DFT results

DFT (r2SCAN) run on La₂Pd₂Zn₁₅ (R3̄m, No. 166) finished: shear modulus = 44.8 GPa, Young's modulus = 115 GPa, Poisson ratio = 0.29, density = 7.87 g/cm³, hydrostatic bulk modulus = 91.5 GPa, universal anisotropy index = 0.12
DFT (r2SCAN) run on Au₅SnSi (P4/mmm, No. 123) finished: shear modulus = 15.9 GPa, Young's modulus = 45.6 GPa, Poisson ratio = 0.44, density = 14.5 g/cm³, hydrostatic bulk modulus = 118 GPa, universal anisotropy index = 0.51